Simulation summary

Task: estimate the Boltzmann equation in r2SCAN+rVV10 result for MoSiP$_2$S [P3m1, trigonal] (temperature: 300).
Answer: mean lattice thermal conductivity in r2SCAN with dispersion forces at 300 K 51.1 W/(m K), lattice thermal conductivity in its worst direction at 300 K by the Boltzmann equation in r2SCAN 3.80 W/(m K), ratio of the best direction's lattice thermal conductivity to the worst's at 300 K by the Boltzmann equation in r2SCAN 19.66, mean width of the phonons, as a share of their frequency, at 300 K by the Boltzmann equation in r2SCAN 0.20 % and share of the lattice thermal conductivity that is tunnelling between modes at 300 K by the Boltzmann equation in r2SCAN 0.00 %

Task: estimate the Boltzmann equation in r2SCAN+rVV10 result for Rb$_2$BaSnTe$_4$ [P2$_1$2$_1$2, orthorhombic] (temperature: 300).
Answer: mean lattice thermal conductivity in r2SCAN with dispersion forces at 300 K 0.49 W/(m K), lattice thermal conductivity in its worst direction at 300 K by the Boltzmann equation in r2SCAN 0.33 W/(m K), ratio of the best direction's lattice thermal conductivity to the worst's at 300 K by the Boltzmann equation in r2SCAN 1.92, mean width of the phonons, as a share of their frequency, at 300 K by the Boltzmann equation in r2SCAN 3.28 % and share of the lattice thermal conductivity that is tunnelling between modes at 300 K by the Boltzmann equation in r2SCAN 23.30 %

Task: estimate the Boltzmann equation in r2SCAN+rVV10 result for ZnInGeAs$_3$ [C222$_1$, orthorhombic] (temperature: 300).
Answer: mean lattice thermal conductivity in r2SCAN with dispersion forces at 300 K 12.3 W/(m K), lattice thermal conductivity in its worst direction at 300 K by the Boltzmann equation in r2SCAN 10.47 W/(m K), ratio of the best direction's lattice thermal conductivity to the worst's at 300 K by the Boltzmann equation in r2SCAN 1.27, mean width of the phonons, as a share of their frequency, at 300 K by the Boltzmann equation in r2SCAN 0.90 % and share of the lattice thermal conductivity that is tunnelling between modes at 300 K by the Boltzmann equation in r2SCAN 1.00 %

Task: estimate the Boltzmann equation in r2SCAN+rVV10 result for In$_4$C$_6$Te$_5$ [P3m1, trigonal] (temperature: 300) (remark: without scattering by electrons).
Answer: mean lattice thermal conductivity in r2SCAN with dispersion forces at 300 K 68.6 W/(m K), lattice thermal conductivity in its worst direction at 300 K by the Boltzmann equation in r2SCAN 0.39 W/(m K) and ratio of the best direction's lattice thermal conductivity to the worst's at 300 K by the Boltzmann equation in r2SCAN 261.46

Task: estimate the Boltzmann equation in r2SCAN+rVV10 result for InGa5S8 [Cc] (temperature: 300).
Answer: mean lattice thermal conductivity in r2SCAN with dispersion forces at 300 K 0.81 W/(m K), lattice thermal conductivity in its worst direction at 300 K by the Boltzmann equation in r2SCAN 0.66 W/(m K), ratio of the best direction's lattice thermal conductivity to the worst's at 300 K by the Boltzmann equation in r2SCAN 1.43, mean width of the phonons, as a share of their frequency, at 300 K by the Boltzmann equation in r2SCAN 2.80 % and share of the lattice thermal conductivity that is tunnelling between modes at 300 K by the Boltzmann equation in r2SCAN 25.00 %

Q: What does Boltzmann equation in r2SCAN+rVV10 give for Sc10O6Se9 [C2/m] (temperature: 300)?
A: The mean lattice thermal conductivity in r2SCAN with dispersion forces at 300 K is 4.6 W/(m K), the lattice thermal conductivity in its worst direction at 300 K by the Boltzmann equation in r2SCAN is 4.40 W/(m K), the ratio of the best direction's lattice thermal conductivity to the worst's at 300 K by the Boltzmann equation in r2SCAN is 1.11, the mean width of the phonons, as a share of their frequency, in r2SCAN with dispersion forces at 300 K is 1.6 % and the share of the lattice thermal conductivity that is tunnelling between modes at 300 K by the Boltzmann equation in r2SCAN is 8.52 %.

Q: What does Boltzmann equation in r2SCAN+rVV10 give for Al2TeSe4 [I4/m] (temperature: 300)?
A: The mean lattice thermal conductivity in r2SCAN with dispersion forces at 300 K is 5 W/(m K), the lattice thermal conductivity in its worst direction at 300 K by the Boltzmann equation in r2SCAN is 4.27 W/(m K), the ratio of the best direction's lattice thermal conductivity to the worst's at 300 K by the Boltzmann equation in r2SCAN is 1.51, the mean width of the phonons, as a share of their frequency, at 300 K by the Boltzmann equation in r2SCAN is 1.14 % and the share of the lattice thermal conductivity that is tunnelling between modes at 300 K by the Boltzmann equation in r2SCAN is 1.64 %.

Q: What does Boltzmann equation in r2SCAN+rVV10 give for In$_8$AsP$_7$ [F$\bar{4}$3m, cubic] (temperature: 300)?
A: The mean lattice thermal conductivity in r2SCAN with dispersion forces at 300 K is 40.0 W/(m K), the lattice thermal conductivity in its worst direction at 300 K by the Boltzmann equation in r2SCAN is 40.03 W/(m K), the ratio of the best direction's lattice thermal conductivity to the worst's at 300 K by the Boltzmann equation in r2SCAN is 1.00 and the mean width of the phonons, as a share of their frequency, at 300 K by the Boltzmann equation in r2SCAN is 0.46 %.

Task: estimate the Boltzmann equation in r2SCAN+rVV10 result for Cs$_3$SbTe$_4$ [Pnma, orthorhombic] (temperature: 300).
Answer: mean lattice thermal conductivity in r2SCAN with dispersion forces at 300 K 0.24 W/(m K), lattice thermal conductivity in its worst direction at 300 K by the Boltzmann equation in r2SCAN 0.20 W/(m K), ratio of the best direction's lattice thermal conductivity to the worst's at 300 K by the Boltzmann equation in r2SCAN 1.37, mean width of the phonons, as a share of their frequency, at 300 K by the Boltzmann equation in r2SCAN 6.56 % and share of the lattice thermal conductivity that is tunnelling between modes at 300 K by the Boltzmann equation in r2SCAN 48.12 %

Q: What does Boltzmann equation in r2SCAN+rVV10 give for Be$_5$Te$_4$S [I$\bar{4}$, tetragonal] (temperature: 300)?
A: The mean lattice thermal conductivity in r2SCAN with dispersion forces at 300 K is 30.9 W/(m K), the lattice thermal conductivity in its worst direction at 300 K by the Boltzmann equation in r2SCAN is 30.61 W/(m K), the ratio of the best direction's lattice thermal conductivity to the worst's at 300 K by the Boltzmann equation in r2SCAN is 1.01, the mean width of the phonons, as a share of their frequency, at 300 K by the Boltzmann equation in r2SCAN is 0.33 % and the share of the lattice thermal conductivity that is tunnelling between modes at 300 K by the Boltzmann equation in r2SCAN is 0.27 %.

Q: What does Boltzmann equation in r2SCAN+rVV10 give for Be$_4$SeS$_3$ [P$\bar{4}$3m, cubic] (temperature: 300)?
A: The mean lattice thermal conductivity in r2SCAN with dispersion forces at 300 K is 73.9 W/(m K), the lattice thermal conductivity in its worst direction at 300 K by the Boltzmann equation in r2SCAN is 73.95 W/(m K), the ratio of the best direction's lattice thermal conductivity to the worst's at 300 K by the Boltzmann equation in r2SCAN is 1.00, the mean width of the phonons, as a share of their frequency, at 300 K by the Boltzmann equation in r2SCAN is 0.31 % and the share of the lattice thermal conductivity that is tunnelling between modes at 300 K by the Boltzmann equation in r2SCAN is 0.47 %.

Task: estimate the Boltzmann equation in r2SCAN+rVV10 result for Cs$_4$BeBiSb [R3m, rhombohedral] (temperature: 300).
Answer: mean lattice thermal conductivity in r2SCAN with dispersion forces at 300 K 0.47 W/(m K), lattice thermal conductivity in its worst direction at 300 K by the Boltzmann equation in r2SCAN 0.47 W/(m K), ratio of the best direction's lattice thermal conductivity to the worst's at 300 K by the Boltzmann equation in r2SCAN 1.01, mean width of the phonons, as a share of their frequency, at 300 K by the Boltzmann equation in r2SCAN 4.36 % and share of the lattice thermal conductivity that is tunnelling between modes at 300 K by the Boltzmann equation in r2SCAN 14.52 %